Computed values

TaNbSb₂ (1 0 0) (Imm2), 3.7 Å film
functional: GGA-PBEsol
mean distance to the nearest neighbour: 2.736 Å
distance between the film's outermost nuclei: 5.174 Å
shortest distance between two atoms: 2.676 Å

CaAgGaSb₂ (112̄0) (P3m1), 4.5 Å film
functional: GGA-PBEsol
mean distance to the nearest neighbour: 2.738 Å
distance between the film's outermost nuclei: 3.337 Å
shortest distance between two atoms: 2.625 Å